Simulation summary

| Formula | System | Method | Remark | Result |
|---|---|---|---|---|
| non-crystalline In–Ga–Zn oxide with [In]:[Ga]:[Zn] = 1:1:4 | Zn atom (bonded to 4 O; 3.20 Å from the defect) at interstitial H (charge +1; as a hydroxyl; nearest metals Zn at 2.3 Å, Ga at 2.6 Å, Ga at 2.7 Å, In at 2.9 Å and Zn at 2.9 Å) | HSE06 on r²SCAN geometries | such values missed their lab check; a learned potential made the glass | ⁶⁷Zn C_Q -14.1 MHz |
| amorphous In-Ga-Zn oxide (In:Ga:Zn = 1:3:6) | Zn atom (bonded to 4 O; 2.61 Å from the defect) at interstitial H (charge +1; as a hydroxyl; nearest metals Zn at 2.4 Å, Zn at 2.4 Å, Zn at 2.5 Å, Ga at 2.6 Å and Zn at 2.6 Å) | r2SCAN meta-GGA | such values missed their lab check; a learned potential made the glass; the sign means little, as η is near 1 | ⁶⁷Zn C_Q 21.7 MHz; asymmetry η_Q of the quadrupole coupling tensor 0.92 |
| non-crystalline In–Ga–Zn oxide with [In]:[Ga]:[Zn] = 5:1:6 | Zn atom (bonded to 4 O; to 5 O without the defect; 2.46 Å from the defect) at an O vacancy (charge +2; the missing O was bonded to 2 In and 2 Zn; nearest metals In at 2.2 Å, Zn at 2.5 Å, Zn at 2.5 Å, Zn at 2.9 Å and Zn at 3.2 Å) | r2SCAN meta-GGA | such values missed their lab check; a learned potential made the glass; includes a lasting rearrangement of the glass | ⁶⁷Zn C_Q 18.6 MHz; asymmetry η_Q of the quadrupole coupling tensor 0.75 |
| In-Zn-O in the amorphous phase (In:Zn at. ratio 1:5) | Zn atom (bonded to 4 O; 3.40 Å from the defect) at an O vacancy (charge +2; the missing O was bonded to 2 In and 2 Zn; nearest metals In at 2.4 Å, In at 2.5 Å, Zn at 2.6 Å, Zn at 2.6 Å and Zn at 3.4 Å) | r2SCAN meta-GGA | such values missed their lab check; a learned potential made the glass | ⁶⁷Zn C_Q 18.8 MHz; asymmetry η_Q of the quadrupole coupling tensor 0.63 |
| amorphous In-Ga-Zn oxide (In:Ga:Zn = 3:1:2) | Zn atom (bonded to 4 O; 3.18 Å from the defect) at an O vacancy holding one H (charge -1; as H on metal; the missing O was bonded to 3 In and 1 Ga; nearest metals In at 2.0 Å, Ga at 2.1 Å, In at 2.2 Å, In at 2.2 Å and Zn at 3.3 Å) | LAK on r²SCAN geometries | such values missed their lab check; a learned potential made the glass; it may ionize in a larger cell; metals trap two of the electrons, and in HSE06 such forms are almost never as stable as charge +1 | ⁶⁷Zn C_Q 14.0 MHz |
| Ga-Zn-O in the amorphous phase (Ga:Zn at. ratio 1:1) | Zn atom (bonded to 3 O; to 4 O without the defect; 3.84 Å from the defect) at an O vacancy holding two H (charge 0; as two H on metals; the missing O was bonded to 2 Ga and 1 Zn; nearest metals Ga at 1.7 Å, Ga at 2.9 Å, Ga at 3.1 Å, Zn at 3.6 Å and Ga at 3.7 Å) | LAK on r²SCAN geometries | such values missed their lab check; a learned potential made the glass; includes a lasting rearrangement of the glass | ⁶⁷Zn C_Q 47.5 MHz |
| In-Zn-O in the amorphous phase (In:Zn at. ratio 1:3) | Zn atom (bonded to 4 O; to 5 O without the defect; 2.66 Å from the defect) at an O vacancy with one H 3.4 Å away (charge -1; as H on metal; the missing O was bonded to 3 In and 1 Zn; the metals nearest to the vacant site are In at 1.7 Å, Zn at 2.0 Å, Zn at 2.2 Å, Zn at 2.7 Å and Zn at 3.0 Å) | HSE06 on r²SCAN geometries | such values missed their lab check; a learned potential made the glass; it may ionize in a larger cell; metals trap two of the electrons, and in HSE06 such forms are almost never as stable as charge +1 | ⁶⁷Zn C_Q 14.8 MHz |
| In-Zn-O in the amorphous phase (In:Zn at. ratio 1:2) | Zn atom (bonded to 4 O; 2.75 Å from the defect) at an O vacancy holding two H (charge +2; as one H on metal and a hydroxyl; the missing O was bonded to 1 In and 3 Zn; nearest metals Zn at 1.7 Å, In at 1.9 Å, Zn at 2.2 Å, Zn at 2.7 Å and In at 3.3 Å) | HSE06 on r²SCAN geometries | such values missed their lab check; a learned potential made the glass | ⁶⁷Zn C_Q 25.4 MHz |
| Ga-Zn-O in the amorphous phase (Ga:Zn at. ratio 1:2) | Zn atom (bonded to 4 O at 1.87 to 2.25 Å), sample 7, generated by quenching, no defect introduced | r2SCAN meta-GGA | such values missed their lab check; a learned potential made the glass | ⁶⁷Zn C_Q 41.0 MHz; asymmetry η_Q of the quadrupole coupling tensor 0.19 |
| Ga-Zn-O in the amorphous phase (Ga:Zn at. ratio 1:5) | Zn atom (bonded to 3 O; to 4 O without the defect; 2.47 Å from the defect) at an O vacancy (charge 0; the missing O was bonded to 4 Zn; nearest metals Zn at 1.5 Å, Zn at 1.8 Å, Zn at 1.9 Å, Zn at 2.5 Å and Zn at 3.3 Å) | HSE06 on r²SCAN geometries | such values missed their lab check; a learned potential made the glass | ⁶⁷Zn C_Q 44.1 MHz |
| In-Zn-O in the amorphous phase (In:Zn at. ratio 5:1) | Zn atom (bonded to 5 O; 3.79 Å from the defect) at an O vacancy (charge +2; the missing O was bonded to 4 In; nearest metals In at 2.3 Å, In at 2.7 Å, In at 2.7 Å, In at 2.9 Å and In at 3.5 Å) | LAK on r²SCAN geometries | such values missed their lab check; a learned potential made the glass; includes a lasting rearrangement of the glass | ⁶⁷Zn C_Q -16.9 MHz |
| In-Zn-O in the amorphous phase (In:Zn at. ratio 1:1) | Zn atom (bonded to 4 O; 2.76 Å from the defect) at interstitial H (charge -1; as H on metal; nearest metals Zn at 1.7 Å, Zn at 1.8 Å, Zn at 2.8 Å, Zn at 3.1 Å and In at 3.5 Å) | LAK on r²SCAN geometries | such values missed their lab check; a learned potential made the glass; usually not the lowest form at this charge | ⁶⁷Zn C_Q -21.9 MHz |
| non-crystalline In–Ga–Zn oxide with [In]:[Ga]:[Zn] = 2:3:1 | Zn atom (bonded to 4 O at 1.94 to 2.12 Å), sample 3, generated by quenching, no defect introduced | HSE06 on r²SCAN geometries | such values missed their lab check; a learned potential made the glass | ⁶⁷Zn C_Q 22.0 MHz |
| In-Zn-O in the amorphous phase (In:Zn at. ratio 2:1) | Zn atom (bonded to 4 O; 3.75 Å from the defect) at an O vacancy (charge 0; the missing O was bonded to 3 In; nearest metals In at 1.3 Å, In at 1.7 Å, In at 3.4 Å, Zn at 3.5 Å and In at 3.5 Å) | HSE06 on r²SCAN geometries | such values missed their lab check; a learned potential made the glass; the structure isn't a minimum in HSE06; it may ionize in a larger cell; includes a lasting rearrangement of the glass | ⁶⁷Zn C_Q 23.0 MHz |
| non-crystalline In–Ga–Zn oxide with [In]:[Ga]:[Zn] = 2:1:3 | Zn atom (bonded to 4 O; 2.47 Å from the defect) at interstitial H (charge +1; as a hydroxyl; nearest metals Zn at 2.3 Å, Zn at 2.5 Å, Zn at 2.5 Å, Zn at 2.6 Å and Ga at 2.8 Å) | r2SCAN meta-GGA | such values missed their lab check; a learned potential made the glass | ⁶⁷Zn C_Q -25.1 MHz; asymmetry η_Q of the quadrupole coupling tensor 0.70 |
| non-crystalline In–Ga–Zn oxide with [In]:[Ga]:[Zn] = 2:1:2 | Zn atom (bonded to 4 O at 1.95 to 2.00 Å), sample 7, generated by quenching, no defect introduced | r2SCAN meta-GGA | such values missed their lab check; a learned potential made the glass; the sign means little, as η is near 1 | ⁶⁷Zn C_Q 12.5 MHz; asymmetry η_Q of the quadrupole coupling tensor 0.91 |